First-principles data

| Formula | Space group | Case | Functional | Remark | Energy of NH3's fragments side by side in r2SCAN [eV] |
|---|---|---|---|---|---|
| Nb5Ti5Ge6 (100) surface | #38 | - | r2SCAN | on the first side of (100), N next to Nb, H to Nb and Ti | -2.72 |
| C40 TiSi2 | P6222 | (10-11) surface | r2SCAN | on (10−11), N next to Si and Ti, H to Si | -0.71 |
| Sn4Tb3Li4 (121) surface | #71 | - | r2SCAN | on (121), N next to Li and Tb, H to Sn and Tb | -1.32 |
| alpha-Al2BaGe2 (001) surface | - | - | r2SCAN | on (001), N next to Al and Ba, H to Ge | -1.15 |
| Sr3Tl2Sn | Cmmm | (131) surface | r2SCAN | on (131), N next to Sr, H to Sn | -0.63 |
| Ti3CN2 | Immm | (010) surface | r2SCAN | on (010), N next to Ti, H to C | -0.01 |
| ZrSc2N3 (001) surface | #139 | - | r2SCAN | on (001), N next to Sc, H to N | -0.23 |
| Ga3Co2Ca (100) surface | #63 | - | r2SCAN | on the CaGa side of (100), N next to Ca, H to Ga | -1.46 |
| Eu2Zn2As3 | C2/m | (10-1) surface | r2SCAN | on (10−1), N next to Eu, H to As | 0.34 |
| EuZnGe | P63/mmc | (10-12) surface | r2SCAN | on (10−12), N next to Eu and Zn, H to Ge | -1.41 |
| CuSr (11-20) surface | #194 | - | r2SCAN | on (11−20), N next to Sr, H to Cu | -1.37 |
| ZnHfGe2 (001) surface | #129 | - | r2SCAN | on the Ge side of (001), N next to Ge and Hf, H to Ge | 0.07 |
| TiCoSi | Pnma | (101) surface | r2SCAN | on (101), next to Co and Ti | -2.64 |
| InMoZr2 (110) surface | #225 | - | r2SCAN | on (110), next to Mo and Zr | -2.75 |
| B1 titanium carbide (100) surface | - | - | r2SCAN | on (100), N next to Ti, H to C | 0.14 |
| MgCuO2 (10-1) surface | #12 | - | r2SCAN | on (10−1), N next to Cu and Mg, H to O | 0.60 |
| rock-salt ZrC | Fm-3m | (100) surface | r2SCAN | on (100), N next to Zr, H to C | -0.40 |
| Sn3Mg7O2 (010) surface | #65 | - | r2SCAN | on (010), N next to Mg and Sn, H to Sn | -0.24 |